Computed values

According to PET-MAD-S 1.6 (machine-learned potential), SrGe₂I₆ [C2/m] (remark: doubtful: it includes the strain energy of another functional's geometry) has a formation energy of -1.00 eV/atom. According to MACE-MPA-0 (machine-learned potential), ScNiP [Pnma] has a formation energy of -1.20 eV/atom. At the r2SCAN+D3(BJ)-ATM level, PdNb₂Te₆ [C2/m] shows a formation energy of -0.47 eV/atom. According to r2SCAN+SOC, HfTi2C [Cmmm] has a formation energy of -0.54 eV/atom. According to PBEsol, Mn₂FeSn [F-43m] (remark: doubtful) has a formation energy of 0.08 eV/atom. According to HSE06, Zr5Ga3 [I4/mcm] (remark: doubtful: it includes the strain energy of another functional's geometry) has a formation energy of -0.57 eV/atom. According to MACE-MPA-0 (machine-learned potential), Cu₈As [I4/mmm] has a formation energy of 0.02 eV/atom. At the GAM level, Ag₃Zn₆Ga₂BO₁₂ [I222] (remark: doubtful: it includes the strain energy of another functional's geometry) shows a formation energy of -1.18 eV/atom. According to PET-MAD-S 1.6 (machine-learned potential), Au₈AgIn₂ [Immm] has a formation energy of -0.10 eV/atom. At the PET-OMat-S (machine-learned potential) level, BaRh₂GeP [I4mm] shows a formation energy of -0.89 eV/atom. According to PET-MAD-S 1.6 (machine-learned potential), CuAg3Hg2Sn2Te8 [C2] has a formation energy of -0.19 eV/atom. At the SCAN level, ZnPb3S4 [Pm-3m] (remark: doubtful: it includes the strain energy of another functional's geometry) shows a formation energy of -0.44 eV/atom. According to MS2, Cd₄Sn₂Se₃S₅ [Pm] (remark: doubtful: it includes the strain energy of another functional's geometry) has a formation energy of -0.51 eV/atom. According to LDA, Fe₂GeSi [P4/mmm] (remark: doubtful: it includes the strain energy of another functional's geometry) has a formation energy of -0.26 eV/atom. According to rMS-RPBEl, Cd₃ZnTe₂Se₂ [C2] has a formation energy of -0.50 eV/atom. According to r2SCAN, InGa₅Sb₃Bi₃ [Pmm2] has a formation energy of -0.12 eV/atom.